We ran r2SCAN meta-GGA on Ti$_{5}$Ta in P$\bar{6}$2m (+2.4% uniaxial deformation along [0001]) and found that its mean transverse strain is -0.672 %.
We ran r2SCAN meta-GGA on V$_{2}$PdAuS$_{4}$ in P312 (+0.5% uniaxial deformation along [0001]) and found that its mean transverse strain is -0.178 %.
When C$_{6}$H$_{11}$NO$_{2}$ in P$\bar{1}$ (+0.5% uniaxial deformation along [010]) is calculated with r2SCAN+D3(BJ) (remark: doubtful: a label or description may not fit the structure that was computed), the mean transverse strain is -0.135 %.
When Fe3Ir2Ni5 in P3m1 (-1.5% uniaxial strain along [0001]) is calculated with DFT (PBEsol), the mean transverse strain is 0.367 %.
When zircon-type lutetium orthovanadate in I4$_{1}$/amd (+0.5% uniaxial deformation along [110]) is calculated with r2SCAN meta-GGA, the mean transverse strain is -0.203 %.
We ran r2SCAN+rVV10 on HfZr4Se5Te5 in P3m1 (+1.5% uniaxial strain along [1-100]) and found that its mean transverse strain is -0.308 %.
We ran r2SCAN meta-GGA on Hg$_{3}$Zn$_{3}$Se$_{4}$Te$_{2}$ in P3m1 (-3% uniaxial deformation along [0001]) and found that its mean transverse strain is 0.936 %.
We ran DFT (PBEsol) on CoPt2Cu2 in P-3m1 (-1.2% uniaxial strain along [0001]) and found that its mean transverse strain is 0.315 %.
We ran r2SCAN meta-GGA on LaCo2B2 in I4/mmm (-1.5% uniaxial strain along [001]) and found that its mean transverse strain is 0.305 %.
When Ti$_{3}$Ru$_{2}$Cu in P4/mmm (+1.6% uniaxial deformation along [001]) is calculated with r2SCAN meta-GGA, the mean transverse strain is -0.447 %.
We ran r2SCAN meta-GGA on Ti$_{4}$Mn$_{3}$Fe in I4/mmm (-0.8% uniaxial deformation along [001]) and found that its mean transverse strain is 0.193 %.
We ran DFT (PBEsol) on wurtzite cadmium oxide in P6$_{3}$mc (+2% uniaxial deformation along [11$\bar{2}$0]) and found that its mean transverse strain is -0.985 %.
We ran HSE06 hybrid DFT on wurtzite zinc selenide in P6$_{3}$mc (-2.25% uniaxial deformation along [1$\bar{1}$00]) and found that its mean transverse strain is 0.655 %.
We ran DFT (PBEsol) on Co$_{3}$CuAl$_{3}$ in R3m (+3% uniaxial deformation along [0001]) (remark: doubtful) and found that its mean transverse strain is -0.640 %.
We ran r2SCAN meta-GGA on YPd$_{5}$Al$_{4}$ in P4/mmm (-0.75% uniaxial deformation along [100]) (remark: doubtful: the k-mesh, or the interpolation on it, may be too coarse) and found that its mean transverse strain is 0.255 %.
When Ga$_{5}$Al$_{3}$Se$_{5}$S$_{3}$ in P3m1 (+1.5% uniaxial deformation along [1$\bar{1}$00]) is calculated with HSE06+D3, the mean transverse strain is -0.285 %.